{"compound": "Lu2ZrO5", "space_group": "P-1, No. 2", "method": "DFT-r2SCAN", "density [g/cm³]": 8.34, "energy above competing phases [meV/atom]": 17, "cohesive energy [eV/atom]": 7.38}
{"compound": "TaCo2As3", "space_group": "Pnma, No. 62", "method": "r²SCAN+rVV10", "largest atomic moment [μB]": 1.61, "magnetisation [T]": 0.31, "size of the spin polarisation at Fermi level [%]": 44, "lead of parallel spins over the best other order [meV per magnetic atom]": 14}
{"compound": "PdNbO4", "space_group": "C2/c, No. 15", "system": "spin polarisation off", "method": "DFT-r2SCAN", "calculated band gap [eV]": 0.00}
{"compound": "Ti3Mn5Al", "space_group": "P63/mcm", "method": "DFT-PBEsol", "formation energy [eV per atom]": -0.29}